DFT results

At the r2SCAN meta-GGA level, In1 Li1 Nb2 Ru4 (P4/mmm) shows a calculated band-gap energy of 0.0 eV. At the r²SCAN+D3(BJ) level, the (001) surface of B2 C2 Mg1 (Pnnm) (6.9 Å film) shows a calculated band-gap energy of 1.5 eV. At the r²SCAN+rVV10+SOC level, the (110) surface of In1 Pd2 Ti1 (Fm-3m) (11.2 Å film) shows a calculated band-gap energy of 0.0 eV. At the HSE06 hybrid DFT level, the (100) surface of Pt1 Ti2 (I4/mmm) (6.3 Å film) shows a calculated band-gap energy of 0.0 eV. According to r2SCAN meta-GGA, the (11-20) surface of CsInBiH (P3m1) (7.1 Å film) has a calculated band-gap energy of 1.2 eV. At the HSEsol level, the (010) surface of ordered BeHg0.5Zn0.5S2 (Cm) (3.7 Å film) shows a calculated band-gap energy of 4.0 eV. At the HSE12s level, the (110) surface of Cu1 Pd2 Pt1 (Cmcm) (10.8 Å film) shows a calculated band-gap energy of 0.0 eV. At the TM level, K2BF6 (Cm) shows a calculated band-gap energy of 0.0 eV. At the HSE06 hybrid DFT level, the (11-20) surface of B1 P1 Ta2 (P63/mmc) (5.0 Å film) shows a calculated band-gap energy of 0.0 eV. According to HSE06 hybrid DFT, ordered MgPbTe0.75S0.25Se (P1) has a calculated band-gap energy of 1.1 eV. According to HSE06 hybrid DFT, the (010) surface of Cd2 Se1 Te2 Zn1 (Cm) (8.8 Å film) has a calculated band-gap energy of 2.4 eV. At the HSE06 hybrid DFT level, the (110) surface of In3 Mg8 (C2/m) (8.1 Å film) shows a calculated band-gap energy of 0.0 eV. According to TASK, the (100) surface of H1 Na2 P1 Zn1 (P21/m) (17.9 Å film) (remark: doubtful) has a calculated band-gap energy of 1.8 eV. At the HSE06 hybrid DFT level, Al4 Co1 Cu2 (C2/m) shows a calculated band-gap energy of 0.0 eV. At the HSE06 hybrid DFT level, the (11-20) surface of Cu4 Ga1 Te5 (R3m) (8.3 Å film) shows a calculated band-gap energy of 0.0 eV. At the DFT-LDA level, the (100) surface of Co2 Ni1 Pd6 (Fmmm) (7.6 Å film) shows a calculated band-gap energy of 0.0 eV.